We ran DFT-r2SCAN on KOCN (Amm2) and found that its net magnetic moment μ is 0.00 μ_B/atom.